Formula  Symmetry  System  Method  Cell volume per atom [A^3/atom]
Ti2MoB2  P4/mbm, tetragonal  -  DFT (PBEsol)  11.2
CaCu4P2  R-3m, rhombohedral  -  MACE-MPA-0 (machine-learned potential)  14.9
AgCuGa2Te3S  Cm  -  BEEF-vdW  28.0
CuYSe2  P3m1  -  r2SCAN+SOC  27.2
Ti4SiC3  Pm-3m  -  hybrid DFT (HSE06)  11.5
SrCaO4  C2, monoclinic  (001)-plane biaxial strain: -1.5%  PET-OMat-S (machine-learned potential)  14.1
AsSeCl  P3m1, trigonal  -  DFT-LDA  22.6
AlSi  P2_1/m, monoclinic  -  PET-OMat-S (machine-learned potential)  16.7
Sr4ZnAl  P4/mmm  -  SCAN+rVV10  37.3
NbAu  Pmma, orthorhombic  -  OFR2  17.0
CuZnGe  F-43m  -  SevenNet-l3i5 (machine-learned potential)  16.5
Nb5TaSn2  P-4m2, tetragonal  -  DFT (PBEsol)  18.2